(1 0 -1)-oriented BaAuScTe₃ surface (P2₁/m, #11), Ba-terminated, with Te beneath, from the bulk band edges by DFT-HSE06 -> ionization potential 2.83 eV
Cu2SiSe3 (Cc), (001) surface, ending in half a plane of Se over 2 Se, from the bulk band edges by DFT-HSE06 -> ionization potential 6.17 eV